PbCdSe2 in R-3m / PET-MAD-S 1.6 (machine-learned potential) / lowest q = 0 optical phonon frequency ν_opt (minus sign if imaginary): 56.12 cm-1
NiSi in Pmmn, at 8 GPa / GFN1-xTB (tight binding) (remark: doubtful: it relaxed to a cell whose proportions differ from the given one's by over 8%) / lowest q = 0 optical phonon frequency ν_opt (minus sign if imaginary): 97.17 cm-1
ReSSe in R3m / PBE+D3(BJ) / lowest q = 0 optical phonon frequency ν_opt (minus sign if imaginary): 156.0 cm-1
Mg2Nb in Fddd / PET-OMat-S (machine-learned potential) / lowest q = 0 optical phonon frequency ν_opt (minus sign if imaginary): -108.2 cm-1
In4SbP3 in P-43m / PET-OMat-S (machine-learned potential) / lowest q = 0 optical phonon frequency ν_opt (minus sign if imaginary): 55.76 cm-1
wurtzite CdTe in P63mc, +1.6% biaxial strain in the (0001) plane, other dimensions held / SevenNet-l3i5+D3(BJ) (machine-learned potential) / lowest q = 0 optical phonon frequency ν_opt (minus sign if imaginary): 25.50 cm-1
Sn2GeSi in I212121 / PET-OMat-S (machine-learned potential) / lowest q = 0 optical phonon frequency ν_opt (minus sign if imaginary): 53.93 cm-1
α-B / r²SCAN / lowest q = 0 optical phonon frequency ν_opt (minus sign if imaginary): 487.1 cm-1
gamma-TiH in P4_2/mmc, +2.4% (001) biaxial strain, out-of-plane dimension fixed / WC / lowest q = 0 optical phonon frequency ν_opt (minus sign if imaginary): 189.1 cm-1
Fe2PtPdNi8 in P2/m / PET-OMat-S (machine-learned potential) / lowest q = 0 optical phonon frequency ν_opt (minus sign if imaginary): 79.13 cm-1
Zr3Hg in Pm-3n / PBEsol / lowest q = 0 optical phonon frequency ν_opt (minus sign if imaginary): 81.88 cm-1
TlBr, sheet, +1.6% biaxial strain in its plane / PBE / lowest q = 0 optical phonon frequency ν_opt (minus sign if imaginary): 23.24 cm-1
PtO2, 2D sheet, isotropic in-plane strain of +0.8% / PW91 / lowest q = 0 optical phonon frequency ν_opt (minus sign if imaginary): 473.5 cm-1
Pb2ZrHfO6 in R3m / MACE-MPA-0 (machine-learned potential) / lowest q = 0 optical phonon frequency ν_opt (minus sign if imaginary): -57.46 cm-1
TaGa3 in I4/mmm / PBE / lowest q = 0 optical phonon frequency ν_opt (minus sign if imaginary): 99.29 cm-1
ScHf2TaO8 in I-4 / MACE-MPA-0 (machine-learned potential) / lowest q = 0 optical phonon frequency ν_opt (minus sign if imaginary): 64.06 cm-1